Calculated properties

PBEsol predicts that Tl2O6BrCl (space group R3m, #160) has an elastic constant C33 of 16.97 GPa, an elastic constant C44 of 10.08 GPa, a Poisson's ratio (Hill average) of 0.278, a longitudinal speed of sound in a polycrystal of 2.325 km/s, a transverse speed of sound in a polycrystal of 1.290 km/s and an elastic Debye temperature of 165.1 K.
PBEsol predicts that Y4AlS3 (space group I4/mmm) (on the lattice of Y4InS3) has an elastic constant C33 of 188.6 GPa, an elastic constant C44 of 32.82 GPa, a Poisson's ratio (Hill average) of 0.233, a longitudinal speed of sound in a polycrystal of 5.524 km/s, a transverse speed of sound in a polycrystal of 3.260 km/s and an elastic Debye temperature of 380.9 K.
r2SCAN+rVV10 predicts that H4GeNCl3 (space group R3, #146) has an elastic constant C33 of 11.06 GPa, an elastic constant C44 of 10.32 GPa and a Poisson's ratio (Hill average) of 0.278.
PBEsol gives Fr3HBr2 (space group P-3m1, #164) (in the unit cell of Fr3HCl2) an elastic constant C33 of 20.89 GPa, an elastic constant C44 of 13.97 GPa, a Poisson's ratio (Hill average) of 0.324, a longitudinal speed of sound in a polycrystal of 2.025 km/s, a transverse speed of sound in a polycrystal of 1.034 km/s and an elastic Debye temperature of 100.8 K.
r2SCAN predicts that ScHfNi4Al2 (space group P-6m2, #187) has an elastic constant C33 of 207.7 GPa, an elastic constant C44 of 55.14 GPa, a Poisson's ratio (Hill average) of 0.323, a longitudinal speed of sound in a polycrystal of 5.482 km/s, a transverse speed of sound in a polycrystal of 2.802 km/s and an elastic Debye temperature of 385.1 K.
r2SCAN predicts that Ir8Li3ZnGe4 (space group I4/mmm, #139) (in the unit cell of Co8Li3ZnGe4) has an elastic constant C33 of 748.1 GPa, an elastic constant C44 of 162.2 GPa, a Poisson's ratio (Hill average) of 0.320, a longitudinal speed of sound in a polycrystal of 6.211 km/s, a transverse speed of sound in a polycrystal of 3.197 km/s and an elastic Debye temperature of 476.6 K.
HSE06 gives RuCoPt2Al6 (space group P3m1) an elastic constant C33 of 288.9 GPa, an elastic constant C44 of 63.27 GPa, a Poisson's ratio (Hill average) of 0.320, a longitudinal speed of sound in a polycrystal of 5.665 km/s, a transverse speed of sound in a polycrystal of 2.917 km/s and an elastic Debye temperature of 394.0 K.
HSE06 gives Lu2GeSe (space group R-3m, #166) an elastic constant C33 of 127.0 GPa, an elastic constant C44 of 58.37 GPa, a Poisson's ratio (Hill average) of 0.212, a longitudinal speed of sound in a polycrystal of 3.942 km/s, a transverse speed of sound in a polycrystal of 2.383 km/s and an elastic Debye temperature of 273.0 K.
HSE06 predicts that Al6SbAs5 (space group R3) has an elastic constant C33 of 151.5 GPa, an elastic constant C44 of 33.84 GPa, a Poisson's ratio (Hill average) of 0.260, a Vickers hardness (empirical estimate) of 6.209 GPa, a longitudinal speed of sound in a polycrystal of 5.762 km/s and a transverse speed of sound in a polycrystal of 3.281 km/s.
vdW-DF3-opt2 predicts that Sr4CuAuSb2 (space group P4/mmm, #123) has an elastic constant C33 of 81.29 GPa, an elastic constant C44 of 20.35 GPa, a Poisson's ratio (Hill average) of 0.250, a longitudinal speed of sound in a polycrystal of 3.478 km/s, a transverse speed of sound in a polycrystal of 2.009 km/s and an elastic Debye temperature of 214.9 K.
PBEsol predicts that Ir5Ag (space group P4/mmm, #123) has an elastic constant C33 of 415.5 GPa, an elastic constant C44 of 151.4 GPa, a Poisson's ratio (Hill average) of 0.280, a longitudinal speed of sound in a polycrystal of 5.006 km/s, a transverse speed of sound in a polycrystal of 2.769 km/s and an elastic Debye temperature of 376.7 K.
rVV10 gives NbPt3S3Se5 (space group P3m1, #156) an elastic constant C33 of 36.97 GPa, an elastic constant C44 of 19.85 GPa and a Poisson's ratio (Hill average) of 0.254.
HISS gives Cu7Pb (space group I4/mmm) (remark: doubtful: it relaxed to a cell whose proportions differ from the given one's by over 8%) an elastic constant C33 of 107.1 GPa, an elastic constant C44 of 58.38 GPa, a Poisson's ratio (Hill average) of 0.417, a longitudinal speed of sound in a polycrystal of 3.630 km/s, a transverse speed of sound in a polycrystal of 1.373 km/s and an elastic Debye temperature of 194.1 K.
HSEsol gives Au5PbGe (space group P4/mmm) an elastic constant C33 of 152.7 GPa, an elastic constant C44 of 6.36 GPa, a Poisson's ratio (Hill average) of 0.457, a longitudinal speed of sound in a polycrystal of 2.834 km/s, a transverse speed of sound in a polycrystal of 0.800 km/s and an elastic Debye temperature of 101.5 K.
PBEsol predicts that LiTaO2 (space group P63/mmc, #194) has an elastic constant C33 of 257.7 GPa, an elastic constant C44 of 65.61 GPa, a Poisson's ratio (Hill average) of 0.227, a longitudinal speed of sound in a polycrystal of 5.811 km/s, a transverse speed of sound in a polycrystal of 3.453 km/s and an elastic Debye temperature of 538.8 K.
PBEsol predicts that B2AsSb (space group R3m, #160) has an elastic constant C33 of 288.0 GPa, an elastic constant C44 of 91.86 GPa, a Poisson's ratio (Hill average) of 0.168, a Vickers hardness (empirical estimate) of 15.29 GPa, a longitudinal speed of sound in a polycrystal of 6.629 km/s and a transverse speed of sound in a polycrystal of 4.186 km/s.